Q: What does r²SCAN give for a P_Si substituent at a Si dangling-bond site with three N back-bonds near the Si3N4/polar-Al0.25Ga0.75N interfaces (5.1 Å from the N-face Al0.25Ga0.75N (000-1) interface (interface 2) into the amorphous Si3N4) (remark: one site in one model; shallow levels aren't counted; the defect moves or rebonds away from this site)?
A: The stable charge state at the VBM of Al0.25Ga0.75N is 2 e and the thermodynamically stable charge state at E_F = E_CBM in Al0.25Ga0.75N is -1 e.

Q: What does TASK give for interstitial H near SiO2-covered polar faces of Al0.25Ga0.75N (1.5 Å into amorphous SiO2 from interface 1 (metal-polar Al0.25Ga0.75N(0001)/SiO2), bonded to 1 O at charge +1 and to 1 Ga at charge -1) (remark: one site in one model; shallow levels aren't counted)?
A: The stable charge state at the VBM of Al0.25Ga0.75N is 1 e and the thermodynamically stable charge state at E_F = E_CBM in Al0.25Ga0.75N is -1 e.